DFT results

* (110) cubic neodymium hexaboride surface in #221, 5.8-Å-thick slab: r2SCAN meta-GGA average DOS within approximately ±0.2 eV of the Fermi level 0.394 states/eV per atom, spin polarisation of the electronic states near the Fermi level 60.38 %, largest local spin magnetic moment μ$_{spin}$ 3.298 Bohr magnetons
* (100) monoclinic GaAl$_{5}$ surface in #12, 12.1-Å-thick slab: DFT (PBEsol) (remark: doubtful: the k-mesh, or the interpolation on it, may be too coarse) average DOS within approximately ±0.2 eV of the Fermi level 0.400 states/eV per atom
* HfSeTe in P3m1: DFT (PBE) average DOS within approximately ±0.2 eV of the Fermi level 0.212 states/eV per atom, average Fermi velocity 4.010 10⁵ m/s
* (10$\bar{1}$0) hexagonal RhCo surface in #194, 9.1-Å-thick slab: WC average DOS within approximately ±0.2 eV of the Fermi level 1.355 states/eV per atom, spin polarisation of the electronic states near the Fermi level -19.63 %, largest local spin magnetic moment μ$_{spin}$ 1.860 Bohr magnetons
* (010) monoclinic ordered Hf$_{0.5}$Ti$_{0.5}$Si$_{0.5}$Ge$_{0.5}$ surface in #6, 12.9-Å-thick slab: DFT (PBEsol) average DOS within approximately ±0.2 eV of the Fermi level 0.443 states/eV per atom
* (101) tetragonal PtCuAl$_{4}$ surface in #123, 6.7-Å-thick slab: r2SCAN meta-GGA average DOS within approximately ±0.2 eV of the Fermi level 0.316 states/eV per atom
* (001) monoclinic FeMoSi$_{2}$ surface in #4, 14.0-Å-thick slab: DFT (PBE) average DOS within approximately ±0.2 eV of the Fermi level 0.840 states/eV per atom, spin polarisation of the electronic states near the Fermi level -12.45 %, largest local spin magnetic moment μ$_{spin}$ 1.525 Bohr magnetons
* (11$\bar{2}$0) trigonal TiMoC surface in #156, 6.0-Å-thick slab: DFT (PBEsol) average DOS within approximately ±0.2 eV of the Fermi level 0.885 states/eV per atom